Calculations on HBr on unpassivated GaN(101̄0) (coverage 1.01 per nm², reacted: split into Br (on Ga) and H (on N), 1 Br-H bond opened) with rev-vdW-DF2//r2SCAN+rVV10 (remark: not checked against measurements; other products may be lower) yield an adsorption energy of the reacted state relative to the gas-phase molecule (negative if exothermic) of -3.01 eV. Calculations on gaseous BHPh (name: hydrido(phenyl)boron) with ωB97M-V//ωB97X-D3(BJ) (remark: not checked against measurements) yield an EA_ad of 0.65 eV. Calculations on the gas-phase reaction Sc(N(CH3)2)3 → ScH(N(CH3)2)2 + CH3NCH2 with ωB97M(2)//PBE0-D3(BJ) (remark: not checked against measurements) yield a molar enthalpy of reaction at 298 K of 194.3 kJ/mol. With scalar-relativistic MP2, we obtain for an isolated neutral C–Os atom pair (lowest state found, classical two-body scattering using the repulsive portion of V(R), COM collision energy) (remark: not checked against measurements; less sure, as one determinant describes the pair poorly) a momentum-transport cross section for collisions at 300 eV of 1.58 Å², a momentum-transport cross section for collisions at 1000 eV of 0.800 Å² and a momentum-transport cross section for collisions at 3000 eV of 0.376 Å². With CCSD(T)//ωB97X-D3(BJ), we obtain for the gas-phase dissociative ionization e⁻ + SiCl2(SMe2) → SiCl(SMe2)⁺ + Cl + 2 e⁻ (remark: not checked against measurements) a thermodynamic threshold (T = 0 K) of 10.43 eV. Calculations on zinc-doped ZrO₂ in the polar Pca2_1 phase, Zn on 3.12% of cation sites with compensating V_O on 1.56% of O sites (fully relaxed, one Zr₃₁ZnO₆₃ special quasirandom structure (SQS), single-domain, x_1 along the long axis and x_3 along P, with P referenced to fluorite) with DFT-PBEsol (remark: not checked against measurements) yield a piezoelectric coefficient e33 of -1.42 C/m2, a piezoelectric coefficient e31 of -1.51 C/m2, a piezoelectric coefficient e32 of -1.81 C/m2, a piezoelectric coefficient e15 of -0.22 C/m2 and a piezoelectric coefficient e24 of 0.73 C/m2. With DFT (r2SCAN), we obtain for Al at the Σ5 [001] symmetric tilt grain boundary with (310) boundary plane in fcc Ir (1.07 at/nm² of solute) (remark: this method missed its lab check) a segregation energy at the most stable site, relative to the most stable site in bulk Ir (negative = bound) of -0.18 eV. Calculations on the aqueous equilibrium [Ga(H2O)6]³⁺ + C2H4O7P2⁴⁻ ⇌ [Ga(C2H5O7P2)(OH)(H2O)2]⁻ + 3 H2O (ligand, in any protonation state: 1-hydroxyethane-1,1-diphosphonate) with ωB97M-V/SMD//B3LYP-D4 with no outer waters (remark: this method missed its lab check; the method's mean absolute error on like measurements is 8.1 log units) yield a log10 of the complex formation constant at 25 °C of 51.4 and a standard molar Gibbs energy of reaction at 25 °C of -293.2 kJ/mol.